We ran r²SCAN+rVV10 on a 6-atom Ti cluster on bare monoclinic HfO2(-111) (lowest flat-lying form) (remark: the program warned about an electronic state; the flat form isn't level) and found that its min. d(Ti–Ti), intracluster is 2.31 Å, its shortest distance to a surface O atom is 1.94 Å, its sum of the Hirshfeld spin moments of the cluster atoms is 1.5 μ_B and its energy to detach the cluster from the support with its shape held frozen (positive if bound) is 12.60 eV.